formula & symmetry & functional & result \\
\hline
Sr$_3$SbBr$_3$ & Pm$\bar{3}$m, cubic & r2SCAN+rVV10 & enthalpy of formation -2.02 eV/atom \\
Ga2PbTe & I-42d & HSE06+D3 & enthalpy of formation -0.02 eV/atom \\
Li4Ba3As4 & Immm & r2SCAN & net magnetic moment μ 0.00 μB per atom \\
SnCa$_7$N$_6$ & Ibam, orthorhombic & HSE06 & HSE06 hole DOS mass 6.15 m₀; p-type Fermi surface complexity factor calculated with the HSE06 hybrid functional 2.7; smallest principal hole effective mass (HSE06) 2.10 m₀; largest principal hole effective mass (HSE06) 14.49 m₀; minimum vertical separation between the two highest valence bands near the VBM (HSE06) 0.00 eV; assured N$_v$*K* for holes (HSE06) 2.7 \\